First-principles data

amorphous InGaZnO4 of low density (5.24 g/cm³), 12 O atoms (those within 4 Å of the defect) at an O vacancy holding one H (charge +1; as H on metal; the missing O was bonded to 2 In and 2 Zn; nearest metals In at 2.2 Å, Zn at 2.3 Å, Zn at 3.2 Å, In at 3.3 Å and Ga at 3.5 Å) / r2SCAN meta-GGA (remark: not checked against measurements; a learned potential made the glass; includes a lasting rearrangement of the glass; without the cell's charged background, about 0.2 eV higher per unit of positive charge) / mean initial-state O 1s binding-energy shift (relative to the same atoms without the defect) -0.02 eV